First-principles data

Compound & Symmetry & Case & Functional & Remark & E_f [eV] \\
\hline
Au10CaCu2 & P-1, no. 2 & Vac_Cu^{×}, 26-atom cell, from the pure elements & LDA & doubtful: it includes the strain energy of another functional's geometry & 1.66 \\
C5Ge2Si5 & P3m1, no. 156 & Si_i^{×}, 48-atom cell, from the pure elements & r²SCAN & doubtful & 2.09 \\
ZrCuSn & P31m & neutral Cu-on-Sn antisite (3-fold site), 27-atom cell, from the pure elements & r²SCAN & - & 0.95 \\
Mg4RbSb3 & R-3m, no. 166 & Vac_Rb^{×}, 32-atom cell, from the pure elements & LDA & - & 2.63 \\
Ge2PtTi6 & P-62m, no. 189 & Pt_Ti^{×} (13-fold site), 27-atom cell, from the pure elements & BEEF-vdW & doubtful: it includes the strain energy of another functional's geometry & 0.25 \\
BaGeO4Sr & P21/m, no. 11 & Ba_i^{×}, 28-atom cell, from the pure elements & PBEsol & - & 0.85 \\
Ba3NaO9Ta2 & P-3m1, no. 164 & Vac_Ta^{×}, 45-atom cell, from the pure elements & r²SCAN & - & 16.59 \\
As3BGaIn & P1, no. 1 & In_Ga^{×} (site 1 of 2), 24-atom cell, from the pure elements & SCAN+rVV10 & doubtful: it includes the strain energy of another functional's geometry & 0.13 \\
RuIrO4 & Cmmm & neutral Ru-on-Ir antisite, 24-atom cell, from the pure elements & PBEsol & - & -0.71 \\
Sc3O & P6322 & neutral Sc vacancy, 24-atom cell, O-rich & PBEsol & - & 0.13 \\
GaSn2Y6 & P-62m, no. 189 & Vac_Sn^{×}, 27-atom cell, from the pure elements & r²SCAN & - & 3.28 \\
Si8C7Ge & F-43m & neutral C-on-Si antisite (4-fold site), 64-atom cell, from the pure elements & mBEEF & doubtful: it includes the strain energy of another functional's geometry & 5.37 \\
Ga6NP5 & P3m1, no. 156 & Vac_Ga^{×} (site 2 of 6), 48-atom cell, from the pure elements & PBEsol & doubtful & 3.80 \\
RhNiCu2Al4 & Amm2 & neutral Al vacancy (site 2 of 2), 32-atom cell, from the pure elements & HSE06 & doubtful: it includes the strain energy of another functional's geometry & 1.98 \\
CuPdSn4 & Fmmm, no. 69 & Vac_Sn^{×}, 24-atom cell, from the pure elements & r²SCAN & doubtful & 0.18 \\
AlGa2P3 & P-4m2, no. 115 & Vac_Ga^{×} (site 2 of 3), 48-atom cell, from the pure elements & r²SCAN & - & 4.90 \\